{"formula": "LiTlSiF6", "sg": "#149", "xc": "DFT-r2SCAN", "electron mass (in the ab plane) [m_e]": 0.74, "electron mass (along c) [m_e]": 1.8}
{"formula": "C9H16B9CoP2", "sg": "P-1", "xc": "r²SCAN+rVV10", "electron mass (at 11° from a) [m_e]": 3.4, "electron mass (at 16° from [01−1]) [m_e]": 4.1, "electron mass (at 11° from [1−1−1]) [m_e]": 15}
{"formula": "C4H8N4", "sg": "#14", "xc": "r²SCAN+rVV10", "electron mass (at 15° from [101]) [m_e]": 1.6, "electron mass (along b) [m_e]": 2.3, "electron mass (at 26° from [10−1]) [m_e]": 3.7}
{"formula": "CsNiRhF6", "sg": "#149", "xc": "r²SCAN+U", "electron mass (in the ab plane) [m_e]": 14, "electron mass (along c) [m_e]": 40}